Calculated properties

[DFT-HSE06] YAl₃N₄ (No. 8), vanadium-on-Y substitution, alloy with ordered site occupancies: distance from the V atom to its nearest neighbour, N (charge +2) = 1.77 Å, displacement of the V atom from the lattice site (charge +2) = 0.04 Å, distance from the V atom to its nearest neighbour, N (charge +1) = 1.84 Å, displacement of the V atom from the lattice site (charge +1) = 0.02 Å, distance from the V atom to its nearest neighbour, N (charge 0) = 1.93 Å, displacement of the V atom from the lattice site (charge 0) = 0.02 Å
[DD-RSH-CAM] silicon carbodiimide nitride (No. 41), vanadium-on-Si substitution: distance from the V atom to its nearest neighbour, N (charge +1) = 1.75 Å, displacement of the V atom from the lattice site (charge +1) = 0.02 Å, distance from the V atom to its nearest neighbour, N (charge 0) = 1.82 Å, displacement of the V atom from the lattice site (charge 0) = 0.09 Å, distance from the V atom to its nearest neighbour, N (charge -1) = 1.91 Å, displacement of the V atom from the lattice site (charge -1) = 0.19 Å